Task: estimate the r2SCAN+U result for RbLiMnO3 (space group Cmcm).
Answer: formation energy -1.90 eV/atom

Task: estimate the r2SCAN+rVV10 result for orthorhombic RbTaS3 (space group Pnma, No. 62).
Answer: formation energy -1.32 eV/atom